DFT results

When Sc3Li2Zn (P4/mmm, No. 123) is calculated with r2SCAN, the ΔE_f is 0.00 eV atom⁻¹.
When TaNbRuN3 (Amm2, No. 38) is calculated with RPA@r2SCAN (remark: doubtful: it includes the strain energy of another functional's geometry), the ΔE_f is -0.56 eV atom⁻¹.
When PbRhF6 (R-3, No. 148) is calculated with r2SCAN, the ΔE_f is -2.05 eV atom⁻¹.
When LaYS3 (Cmcm, No. 63) is calculated with BLYP, the ΔE_f is -2.25 eV atom⁻¹.
We ran LDA on defect chalcopyrite ZnAl2Te4 and found that its ΔE_f is -0.41 eV atom⁻¹.
When MnFePtAl (F-43m, No. 216) is calculated with r2SCAN+rVV10, the ΔE_f is -0.48 eV atom⁻¹.
When ScCdGaAl (Pmmm, No. 47) is calculated with AM05, the ΔE_f is -0.41 eV atom⁻¹.
When RhAl3 (Cmcm) is calculated with HSE06 (remark: doubtful: it includes the strain energy of another functional's geometry), the ΔE_f is -0.66 eV atom⁻¹.
We ran PBEsol on Ga5In3As8 (P3m1, No. 156) and found that its ΔE_f is -0.23 eV atom⁻¹.
We ran HSE06 on Zr4NiGa (I422, No. 97) (remark: doubtful: it includes the strain energy of another functional's geometry) and found that its ΔE_f is -0.35 eV atom⁻¹.
When K2AcLaTe4 (P2/m, No. 10) is calculated with AM05 (remark: doubtful: it includes the strain energy of another functional's geometry), the ΔE_f is -1.44 eV atom⁻¹.
We ran PBEsol on Cu2CdTiS2Se2 (C2, No. 5) and found that its ΔE_f is -0.63 eV atom⁻¹.